Simulation summary

| Formula | Space group | Theory | Remark | Direction-averaged hole mass mh (harmonic mean) [m₀] |
|---|---|---|---|---|
| zinc silicon nitride | R3m, #160 | DFT (LDA) | - | 0.668 |
| SnC2N2Se2 | P-1 | MGGAC | - | 0.690 |
| ordered Mg0.5Zn1.5OS | Pmm2, #25 | DFT (r2SCAN) | doubtful | 0.621 |
| BaInBO3F2 | P63/m, #176 | DFT (r2SCAN) | doubtful | 2.961 |
| Zr2Ni2GaSb | I-42d, #122 | LDA+U | doubtful: the gap is so narrow that the bands may be inverted | 0.476 |
| Cu2CaSnSSe3 | Cm, #8 | hybrid DFT (HSE06) | doubtful | 0.616 |
| K2SnHfSe4 | P2/m, #10 | r²SCAN+SOC | doubtful: the gap is so narrow that the bands may be inverted | 0.286 |
| Sn2Pb3GeTe6 | P1, #1 | hybrid DFT (HSE06) | doubtful | 0.167 |